{"formula": "NbAl", "sg": "P4/mmm", "xc": "r2SCAN meta-GGA", "density [g/cm³]": 5.951, "mean distance to the nearest neighbour [Å]": 2.827, "lattice constant a [Å]": 2.827, "lattice constant c [Å]": 4.186, "mean distance from Nb to its 12 nearest neighbours [Å]": 2.872}
{"formula": "SrYLuH₈", "sg": "Pmmm", "case": "(1,1) superlattice", "xc": "r2SCAN meta-GGA", "density [g/cm³]": 3.822, "mean distance to the nearest neighbour [Å]": 2.200, "lattice constant a [Å]": 5.135, "lattice constant b [Å]": 5.230, "lattice constant c [Å]": 5.816, "mean distance from Y to its 8 nearest neighbours [Å]": 2.222}